DFT results

r2SCAN run on Ca2Ni3AlGe4 in P-4m2 finished: wavelength of the dip in reflectivity = 490 nm, reflectance at the dip = 31 %